formula & symmetry & system & theory & remark & result \\
\hline
H-transfer step from adsorbed CHCHCHCHCH to the W(110) surface, CHCHCHCHCH* → CHCHCHCHC* + H* & - & - & harmonic transition-state theory on rev-vdW-DF2 & this method missed its lab check on barriers & log10 of the forward rate coefficient in s⁻¹ at 200 °C 9.8; log10 of the forward rate coefficient in s⁻¹ at 300 °C 10.5; log10 of the forward rate coefficient in s⁻¹ at 400 °C 10.9; log10 of the site-normalized backward rate constant in s⁻¹ at unit coverages, 300 °C 4.8 \\
4H-silicon carbide & - & Zr replacing C (ZrC), 4H structure, zirconium relaxes away from the quasi-cubic carbon site, net charge +2, 1 × 10^20 defects/cm^3, ignoring scattering by free carriers & r2SCAN + T-matrix and Boltzmann transport & this method missed its lab check on dopants that give free carriers & average phonon-defect scattering rate at 2 THz due to the mass difference only 0.69 ns⁻¹; average phonon-defect scattering rate at 3 THz due to the mass difference only 4.8 ns⁻¹; average phonon-defect scattering rate at 4 THz due to the mass difference only 26 ns⁻¹; average phonon-defect scattering rate at 6 THz due to the mass difference only 350 ns⁻¹; average phonon-defect scattering rate at 8 THz due to the mass difference only 98 ns⁻¹; average phonon-defect scattering rate at 12 THz due to the mass difference only 71 ns⁻¹ \\
Y2CoGa8 & P4/mmm & at the r2SCAN equilibrium geometry & HSE06 & - & resistivity–mean free path product for transport along a, constant-λ approximation 11.4 ×10⁻¹⁶ Ω m²; resistivity–mean free path product for transport along c, constant-λ approximation 30.0 ×10⁻¹⁶ Ω m²; ρλ (constant λ, from direction-averaged σ) 14.3 ×10⁻¹⁶ Ω m² \\
α-cristobalite SiO2(101) with a surface fluorine density of 4.9 nm⁻² & - & etch step (*O)2SiF2 + HF(g) → (*O)SiF3 + *OH (HF breaking the Si-O back bond; once the site has reacted with 1 HF), 1.63 nm² slab model & HSE06-D3(BJ)//r2SCAN+rVV10 & r2SCAN+rVV10 missed its lab check on barriers & forward barrier from the adsorbed state 1.15 eV; barrier height relative to the separated reactants 0.99 eV; reverse barrier height 1.11 eV; largest energy rise from any state to a later one on the reaction profile (overall barrier) 1.15 eV \\
reaction Ni(Cp)* → Ni* + (Cp)* on Si-terminated NiSi2(111) & - & - & harmonic transition-state theory on rev-vdW-DF2 & this method missed its lab check on barriers & log10 of the forward rate coefficient in s⁻¹ at 200 °C 7.8; log10 of the forward rate coefficient in s⁻¹ at 300 °C 8.8; log10 of the forward rate coefficient in s⁻¹ at 400 °C 9.4; log10 of the site-normalized backward rate constant in s⁻¹ at unit coverages, 300 °C 10.6 \\
reaction Mo((CH3)3CN)2(N(CH3)2)2* → Mo((CH3)3CN)2(N(CH3)2)* + N(CH3)2* on Mo(110) precovered with 1.1 (CH3)3CN per nm² & - & lateral cell area: 1.75 nm² & harmonic transition-state theory on rev-vdW-DF2 & this method missed its lab check on clean surfaces' barriers; an adsorbed state may be short-lived; the barrier may be far too high, as the top wasn't joined to the reactant; no saddle, as the path falls straight to the products; may be too fast, as any rise to the separated fragments isn't counted & log10 of the forward rate coefficient in s⁻¹ at 200 °C 10.1; log10 of the forward rate coefficient in s⁻¹ at 300 °C 10.7; log10 of the forward rate coefficient in s⁻¹ at 400 °C 11.2 \\
the reaction cyclo[CCHCHCHCH]* → cyclo[CCCHCHCH]* + H* on Al-terminated θ-CuAl2(001) & - & - & harmonic transition-state theory on r2SCAN+rVV10//rev-vdW-DF2 & the same calculation in rev-vdW-DF2 missed its lab check on barriers; the surface itself rearranges & log10 of the forward rate coefficient in s⁻¹ at 200 °C -1.7; log10 of the forward rate coefficient in s⁻¹ at 300 °C 0.9; log10 of the forward rate coefficient in s⁻¹ at 400 °C 2.8; log10 of the site-normalized backward rate constant in s⁻¹ at unit coverages, 300 °C 4.1 \\
reduced-density amorphous InGaZnO4 (ρ = 5.53 g cm⁻³) & - & O atom (bonded to 3 Ga; 2.87 Å from the defect) at an O vacancy (charge +2; the missing O was bonded to 1 In, 1 Ga and 1 Zn; nearest metals Zn at 2.4 Å, In at 2.5 Å, Ga at 2.7 Å, Zn at 3.0 Å and In at 3.2 Å) & LAK on r2SCAN geometries & such values missed their lab check; a learned potential made the glass & ¹⁷O C_Q -3.78 MHz \\